Calculated properties

Formula	System	Method	Remark	lg(k/s⁻¹), adsorbed state → TS, at 400 °C	lg(k/s⁻¹), adsorbed state → TS, at 550 °C	lg(k/s⁻¹), adsorbed state → TS, at 700 °C
adsorbate-free GaAs(111)A in its (2×2) phase	reaction PH2C(CH3)3(g) → PHC(CH3)3* + H* (dissociative adsorption; PHC(CH3)3 goes to the Ga atom and H to the As atom) at two bonded surface atoms (bare Ga and bare As), surface cell area 1.66 nm²	transition-state theory on HSE06-D3(BJ)//r²SCAN+rVV10	r2SCAN+rVV10 missed its lab check on barriers	2.9	4.8	6.0